First-principles data

| compound | space group | system | theory | remark | γ_surf [J m⁻²] |
|---|---|---|---|---|---|
| ZrPdIn2(110) surface | P4/mmm, No. 123 | 6.8 Å thick | DFT (r2SCAN) | - | 1.2 |
| La2Sc2BiSb | I4mm | (100) surface, 9.0 Å film | AM05 | - | 1.1 |
| MnAg3S4(100) surface | I-42m, No. 121 | 5.6 Å thick | hybrid DFT (HSE06) | doubtful: it includes the strain energy of another functional's geometry | 0.3 |
| ordered Hf0.5Zr0.5TaSi(100) surface | I4mm, No. 107 | 9.5 Å thick | rev-vdW-DF2 | doubtful: it includes the strain energy of another functional's geometry | 2.7 |
| SrRuRhSi2(100) surface | I-4m2, No. 119 | 8.3 Å thick | DFT (r2SCAN) | - | 1.8 |
| IrTe5(010) surface | C2/m, No. 12 | 10.2 Å thick | hybrid DFT (HSE06) | doubtful: it includes the strain energy of another functional's geometry | 0.6 |
| SrTeO4 | P2/c | (001) surface, 10.6 Å film | DFT (PBEsol) | - | 0.7 |
| Co3Ag | P-6m2 | (11-20) surface, 7.7 Å film | hybrid DFT (HSE06) | doubtful: it includes the strain energy of another functional's geometry | 1.0 |
| InGa4N2As3 | R3m | (11-20) surface, 5.6 Å film | SevenNet-0 (machine-learned potential) | doubtful: the cell's symmetry or starting geometry may have kept it from a lower structure | 0.2 |
| FrLiHgSe2(100) surface | I-4m2, No. 119 | 4.4 Å thick | DFT (r2SCAN) | - | 0.3 |
| LaTl5S4(100) surface | C2/m, No. 12 | 16.6 Å thick | HISS | doubtful: it includes the strain energy of another functional's geometry | 0.1 |
| CsCaMnCl6(100) surface | C2, No. 5 | 3.5 Å thick | DFT (PBEsol) | - | 0.2 |
| rutile VO2 | P42/mnm | (101) surface, 4.8 Å film | PBEsol+SOC | doubtful: it includes the strain energy of another functional's geometry | 0.9 |
| UNi2Sn(110) surface | Fm-3m, No. 225 | 4.5 Å thick | DFT (r2SCAN) | doubtful: it includes the strain energy of another functional's geometry | 1.1 |
| Ca3Ni2Ga4(010) surface | C2/m, No. 12 | 8.6 Å thick | hybrid DFT (HSE06) | doubtful: it includes the strain energy of another functional's geometry | 1.0 |
| TaPd2Cu(100) surface | I4/mmm, No. 139 | 3.8 Å thick | DFT (PBEsol) | - | 2.4 |